Calculated properties

perovskite BaTiO3 with 1 Mg for Ti and 2 Ta for Ti in 8 formula units (lowest arrangement found, stress-free, space group Cm, pseudocubic axes a ≤ b ≤ c, single domain at 0 K and fixed strain) was studied in DFT (PBEsol) (remark: the same calculation in r2SCAN+rVV10 missed its lab check; the cell is polar, so this may be a frozen ferroelectric's response), where its lowest principal static permittivity equals 53.8, its middle principal static permittivity equals 73.0 and its highest principal static permittivity equals 74.0.